AlClI2* dissociation to AlI2* + Cl* on the NiAl(110) surface exposing both Al and Ni | optB88-vdW//rev-vdW-DF2 (remark: the same calculation in rev-vdW-DF2 missed its lab check) | saddle-point energy with respect to the gaseous reactant: -1.54 eV
gas-phase dissociative electron attachment e⁻ + InMe2I → InMe2⁻ + I | ωB97M-V//ωB97X-D3(BJ) (remark: not checked against measurements) | 0 K thermochemical limit for the reaction: 1.90 eV
methylated amorphous SiO2 (a model of SiOCH), with 2.8 Si-CH3 and 1.4 OH per nm², reaction C3H9Si* + H2 → C3H10Si + H* at a full inhibitor layer of (diethylamino)trimethylsilane (bound by SiMe3(NEt2) + H* → SiC3H9* + C4H11N; 0.7 per nm²), 1.45 nm² cell, gas at 10 Pa | transition-state theory on r2SCAN+rVV10 (remark: this method missed its lab check on layers' densities and losses; one patch of a glass that a learned potential made; the slab may have a lower form) | Arrhenius Ea of the reaction from the adsorbed state at 250 °C: 2.59 eV | log₁₀ of the Arrhenius prefactor for the surface reaction starting from the adsorbed state, in s⁻¹, at 250 °C: 10.5 | log10 of the rate constant from the adsorbed state in s⁻¹ at 250 °C: -14.5 | log10 of the back-reaction rate constant in s⁻¹ at 250 °C: -2.9 | Arrhenius activation energy for product desorption into the gas phase at 250 °C: 0.35 eV | log10 of the pre-exponential factor for product desorption in s⁻¹ at 250 °C: 15.7
InGaZnO4 in a low-density amorphous state at 5.53 g/cm³, Zn atom (bonded to 4 O; 3.60 Å from the defect) at an O vacancy holding two H (charge 0; as two H on metals; the missing O was bonded to 2 In and 1 Zn; nearest metals In at 2.0 Å, Zn at 2.1 Å, In at 2.1 Å, Zn at 3.6 Å and Zn at 3.6 Å) | HSE06 on r2SCAN geometries (remark: such values missed their lab check; a learned potential made the glass) | C_Q(⁶⁷Zn): -21.3 MHz
reaction Co(CO)* → Co* + CO* on Si-terminated CoSi2(111) precovered with 2.7 Co per nm², 1.12 nm² of surface per periodic cell | RPBE//rev-vdW-DF2 (remark: only an estimate, as no saddle converged) | Ea from the adsorbed reactant: 1.24 eV | transition-state energy relative to that on the clean surface, both referenced to the gas phase: -0.09 eV
gas-phase dissociative electron attachment e⁻ + SnMe2I2 → SnMe2I⁻ + I | CCSD(T)//ωB97X-D3(BJ) (remark: not checked against measurements) | 0 K thermochemical limit for the reaction: 0.28 eV
NiSi2 (Fm-3m), C on Si's site | DFT (r2SCAN) (remark: not checked against measurements) | elastic dipole P, with Pij = P δij (positive for expansion of the host): -7.6 eV
gas-phase reaction Zn(allyl)Me → ZnMe + allyl | r2SCAN-D4//PBE0-D3(BJ) (remark: not checked against measurements) | bond dissociation enthalpy at 298 K: 214.3 kJ mol⁻¹
a 4-atom Ir cluster on a free monolayer of MoS2, with one top S in 16 missing, lowest form found, unreacted with the surface | DFT (PBEsol) (remark: the same calculation in r2SCAN+rVV10 missed its lab check) | E/atom above the bulk metal: 2.01 eV | energy released per atom on forming the adsorbed cluster from free gas-phase atoms (positive if exothermic): 6.36 eV
SnO2(s) (P42/mnm), etch reaction SnO2(s) + 4 CH3COOH(g) → Sn(CH3COO)4(g) + 2 H2O(g) | ωB97M-V//r2SCAN+rVV10 (remark: only r2SCAN+rVV10 has a lab check's verdict) | ΔE_rxn per atom removed (overall reaction): 0.39 eV
ZrCl4 adsorption on chlorinated rutile-phase TiO2(110) (2.6 Cl_t and 2.6 Cl_br per nm²), molecular adsorption, coverage 0.87 nm⁻² | r2SCAN+rVV10 | energy cost of deforming the surface to its adsorbed geometry: 0.56 eV | adsorbate deformation energy: 0.84 eV | interaction energy (E_int) of the distorted fragments, adsorbate and surface: -2.50 eV | nonlocal dispersion component of E_ads: -0.52 eV | change in zero-point energy upon adsorption: 0.02 eV | highest-frequency harmonic mode of the adsorbate: 412 cm^-1
gaseous AsH2(OH)⁻, doublet, anion of: hydroxyarsine | ωB97X-D3(BJ) (remark: more diffuse functions might bind the anion more; the ion is at best metastable) | distance from central As to ligand H: 1.522 Å | distance between As and O: 2.123 Å | hydrogen–arsenic–hydrogen angle: 94 degrees | smallest angle between As–H and As–O bonds at the same As atom: 85 degrees | widest angle at arsenic between As–H and As–O bonds: 89 degrees
wurtzite Al0.75Sc0.25N with La on 8.33% of the cation sites, (0001) film at -2% biaxial strain, one quasi-random Al32Sc12La4N48 cell, uniform polarization reversal through the layered hexagonal structure | HSE06 on r2SCAN+rVV10 geometries (remark: not checked against measurements) | polarisation switching barrier: 468.1 meV per formula unit
monoclinic HfO2 (P21/c) alloyed with Sc and Nb at 3.12% and 3.12% of the metal sites, respectively, fully relaxed, single Hf30ScNbO64 SQS | r2SCAN+rVV10 (remark: not checked against measurements) | Hill bulk modulus, BH: 190 GPa | polycrystalline shear modulus in the Hill approximation: 103 GPa
a single Co adatom at a B step (with a triangular microfacet) of Cu(111) | DFT (PBEsol) | adatom energy at the step bottom relative to the terrace: -0.846 eV
Zn interstitial in a-Ta4N5, largest interstitial voids as initial sites, relaxed, arithmetic mean over sites | DFT (r2SCAN) (remark: this method missed its lab check; a learned potential made the glass; the glass settled further at some sites; single hops understate the barrier to diffusion) | lowest single-hop migration barrier: 1.10 eV | transition-state solution energy for the easiest hop, relative to bulk zinc: 2.20 eV
single Cl-for-O substitution in an amorphous oxide with cation composition In:Ga:Zn = 2:1:1, at an O position whose bonds measured 1.99 and 2.02 Å to Zn and 2.15 and 2.17 Å to In before the defect was created | DD-PBE0 (remark: a learned potential made the glass; not checked against measurements; one site in one model) | O-vacancy filling reaction energy vs. ½Cl2 (q_empty = 0, q_filled = +1, EF at CBM, favorable below zero): -1.71 eV | O-vacancy filling reaction energy vs. ½Cl2 (q_empty = +2, q_filled = +1, EF at CBM, favorable below zero): -3.04 eV
N on O's site in amorphous In-Zn oxide (In:Zn = 5:1), at an O site originally bonded to In at 2.04 Å, In at 2.11 Å, In at 2.15 Å | HISS (remark: a learned potential made the glass; not checked against measurements, and a related check on crystals missed; one site in one model) | transition level (1+/1−) below Ec: 1.07 eV | transition level (1+/1−) above Ev: 1.57 eV
an isolated pair of neutral Be and W atoms, lowest electronic state found | scalar-relativistic r2SCAN | energy of the highest occupied orbital at an internuclear distance of 0.45 Å: -5.31 eV | energy of the highest occupied orbital at an internuclear distance of 0.5 Å: -4.82 eV | energy of the highest occupied orbital at an internuclear distance of 0.6 Å: -4.20 eV | energy of the highest occupied orbital at an internuclear distance of 0.7 Å: -3.92 eV | energy of the highest occupied orbital at an internuclear distance of 0.8 Å: -3.84 eV | energy of the highest occupied orbital at an internuclear distance of 0.9 Å: -3.87 eV
gaseous PCl2Br, name: bromodichlorophosphine | ωB97M-V//ωB97X-D3(BJ) | weight of P-centered 3p orbitals in the relaxed anion's excess-electron orbital: 66 % | weight of Cl-centered 3p orbitals in the relaxed anion's excess-electron orbital: 19 % | weight of Br-centered 4p orbitals in the relaxed anion's excess-electron orbital: 12 % | rms radius of the anion orbital holding the extra electron after geometry relaxation: 1.9 Å
C–C bond cleavage in star-shaped C4* to give CCC* + C* on the Al-terminated RuAl(100) surface, star-C4: three bare carbon atoms around a fourth | r2SCAN+rVV10//rev-vdW-DF2 (remark: not checked against measurements) | ΔrE for separately adsorbed species: -1.04 eV
gas-phase dissociation HfEt → Hf + C2H5 | PBE0-D3(BJ)//ωB97X-D3(BJ) (remark: not checked against measurements; an atom's spin-orbit lowering may be too small) | energy required to break the bond at T = 0 K: 2.70 eV
rutile MgF2, Mg-site Ta | r2SCAN with HSE06 band edges (remark: an unsure finite-size correction; such peaks were too low in GaN) | Eem (radiative h⁺ capture, initial charge +1): 3.38 eV
4H-SiC, H–vacancy complex (H_{i}–Va_{C}), most favourable atomic arrangement for each defect charge | hybrid DFT (HSE06) (remark: it may have changed its form; not checked against measurements) | E_form(ε_biax = -2%) − E_form(ε_biax = 0), (001) plane, q = +1, EF = EV: -277 meV | E_form(ε_biax = +2%) − E_form(ε_biax = 0), (001) plane, q = +1, EF = EV: 23 meV
regular Si-Si bond with added F near the interface of Si4O5N2 on Si(001), Si side of interface 1, d = 1.0 Å | DFT (r2SCAN) (remark: one site in one model; the defect moves or rebonds away from this site; not checked against measurements) | binding energy Eb vs. F_i located 5.3 Å into the Si (EF at the Si CBM, positive = bound): 1.38 eV
2H-AlN, Al-site In | DD-RSH-CAM (remark: a charge may not be stable) | transition level (0/2−) above Ev: 6.26 eV | transition level (0/2−) below Ec: 0.14 eV
C (Fd-3m), interstitial Cu | r2SCAN with HSE06 band edges (remark: a lower state may be missing; such peaks were too low in GaN) | Eem (radiative h⁺ capture, initial charge 0): 2.78 eV
polar orthorhombic (Pca21) HfO2 with Mg on 3.12% of the cation sites and compensating vacancies on 1.56% of the O sites, ε = 0% (biaxial), (001) film, Hf31MgO63 SQS supercell, uniform P reversal, oxygen moving across the cation planes via a Pbcm structure | HSE06 on r2SCAN+rVV10 geometries | calculated VBM–CBM gap (at the transition state): 5.07 eV
the gas-phase reaction TaCl4(OSiMe3) → TaCl4 + OSiMe3 | a collision-limit estimate on r2SCAN-D4//PBE0-D3(BJ) (remark: not checked against measurements) | log10 of the upper limit to the high-pressure-limit rate constant (s⁻¹) at 200 °C: -30.8 | log10 of the upper limit to the high-pressure-limit rate constant (s⁻¹) at 300 °C: -22.0 | log10 of the upper limit to the high-pressure-limit rate constant (s⁻¹) at 400 °C: -15.8
an isolated pair of neutral Ru and W atoms, lowest electronic state found, head-on collision, by centre-of-mass energy | scalar-relativistic PBE0 (remark: not checked against measurements) | r_min at 300 eV: 0.941 Å | r_min at 1000 eV: 0.717 Å | r_min at 3000 eV: 0.528 Å
c-In2O3, O–W complex (O_{i}–W_{In}), charge +1, on the In site with 6 O at 2.13 to 2.23 Å, atom: W with 7 O at 1.84 to 2.30 Å, part of the defect | HSE06 ΔSCF on r2SCAN geometries (remark: such values missed their lab check, which had only other elements) | W 4f XPS chemical shift vs. W on the In site (q = +3): -0.94 eV
Nb2N (P-31m, no. 162), Ag diffusion by exchange with a vacancy, substitutional on the Nb site, paired with a Nb vacancy, chemical potentials limited by the elemental phases or spontaneous vacancy formation, competing compounds neglected | PBEsol on r2SCAN geometries (remark: the same calculation in r2SCAN missed its lab check; diffusion in real samples may be far faster) | diffusion activation energy at the equilibrium vacancy concentration under Nb-rich conditions: 6.23 eV | diffusion activation energy at the equilibrium vacancy concentration under N-rich conditions: 4.62 eV